Computed values

MnBa<sub>3</sub>Sb<sub>2</sub>O<sub>9</sub> (space group C2/c) was studied in r2SCAN+U, where its rms vibrational amplitude of barium along a single axis at T = 298 K equals 0.092 angstrom, its rms vibrational amplitude of manganese along a single axis at T = 298 K equals 0.074 angstrom, its rms vibrational amplitude of antimony along a single axis at T = 298 K equals 0.064 angstrom and its rms vibrational amplitude of oxygen along a single axis at T = 298 K equals 0.105 angstrom.
Within r2SCAN+U, trilayer nickelate La438 is found to have a calculated min. direct gap of 1.20 eV.